## hexagonal Pd2Si(10-10)/4H SiC(10-10)
r2SCAN+rVV10 results
remark: this method failed a lab check: work of separation
work of separation per unit area: 3.15 J/m²